{"compound": "Al3NbO12P2", "space_group": "P-1", "method": "DD-r²SCANH with spin-orbit coupling", "DD-r2SCANH minimum direct gap minus fundamental gap [eV]": 0.00}
{"compound": "Be3Cu2Ni2Si", "space_group": "Pn-3m", "method": "r2SCAN meta-GGA", "B0 [GPa]": 184}
{"compound": "In2O3", "space_group": "Pbcn", "experimental value": "In2O3 (cubic, Ia-3): bulk modulus = 178.9 GPa", "method": "r²SCAN+rVV10", "B0 [GPa]": 188}
{"compound": "Co3LaPt2", "space_group": "P6/mmm", "system": "(11-20) facet", "method": "r2SCAN meta-GGA", "workfunction [eV]": 3.7}